First-principles data

HSE06 gives VWAsP (010) (space group Pmn21) (11.4 Å thick) (remark: doubtful: it includes the strain energy of another functional's geometry) a surface energy per unit area of 2.2 J m-2.
rev-vdW-DF2 predicts that La3Pt9ZnB2 (space group P-3m1) has a D(E) averaged from about 0.4 eV below to about 0.4 eV above E_F of 0.237 states/eV per atom.
PET-OMat-S (machine-learned potential) predicts that the (10-10) surface of TiMn2O6 (space group P-31m) (12.4 Å film) (remark: not the ground state) has a surface energy per unit area of 1.6 J m-2.
HSE06 gives a two-dimensional (2D) nanosheet of TiMnS4 (space group P2/m) (2L) a conduction band minimum below the vacuum level of 5.9 eV.
SevenNet-0 (machine-learned potential) predicts that Mo2Cr2CN3 (space group P3m1) has a formation energy of -0.3 eV per atom.
r²SCAN predicts that a neutral H interstitial in Pb7Se3Te4 (space group Cm) (42-atom cell, from the pure elements) has a ΔE_f of 1.8 eV.
optB88-vdW predicts that Ti substituting for Zr in cubic BaZrO3 (space group Pm-3m) (1 in 8) (remark: doubtful: it includes the strain energy of another functional's geometry) has a substitution energy E_sub of 1.0 eV.
SG4 gives TiCu5Au4 (space group C2/m) (remark: doubtful: it includes the strain energy of another functional's geometry) a formation energy of -0.1 eV per atom.
GGA-PBEsol gives CuAg3Bi2O8 (space group P-1) a volumetric mass density of 8.706 g/cm3, an average distance from each atom to its closest neighbor of 2.039 angstrom, a lattice parameter a of 5.896 angstrom, a cell length b of 5.974 angstrom, a c lattice constant of 6.487 angstrom and an avg. distance from Cu to its 4 NNs of 1.882 angstrom.
HSE06 gives CsScS2 (11-20) (space group P63/mmc) (7.7 Å thick) an average distance from each atom to its closest neighbor of 2.704 angstrom, a film thickness (nucleus to nucleus) of 7.285 angstrom and a minimum nearest-neighbour distance of 2.426 angstrom.
r2SCAN+D3(BJ) predicts that Sc4RhCu2Ga (10-10) (space group R-3m) (4.0 Å thick) has a D(E) averaged from about 0.2 eV below to about 0.2 eV above E_F of 0.953 states/eV per atom.
rVV10 predicts that Pt5S4Se6 (space group P-3m1) has a D(E) averaged from about 0.4 eV below to about 0.4 eV above E_F of 0.257 states/eV per atom.
SevenNet-l3i5 (machine-learned potential) predicts that ordered Hf0.5Zr1.5S3 (010) (space group C2/m) (21.3 Å thick) has a surface energy per unit area of 0.5 J m-2.
r²SCAN gives the In_Cd defect (site 2 of 4) in MgCd4S2Se3 (space group Cm) (substitution level 1/12) a lattice parameter a of 7.364 angstrom, a cell length b of 4.254 angstrom, a c lattice constant of 17.54 angstrom, an average nearest-neighbor distance at the 4-coordinate dopant site of 2.602 angstrom and a change in average atomic volume of 1.178 %.
RPA@r2SCAN gives Ti3Cr3Si2 (space group R32) a formation energy of -0.3 eV per atom.
PBEsol+DMFT gives Ni6BSn2 (space group Fm-3m) a long-time d-shell moment in the paramagnet (maximum over sites) of 0.064 μ_B, a largest instantaneous d-electron local moment of 0.988 μ_B and an effective mass enhancement of 1.299.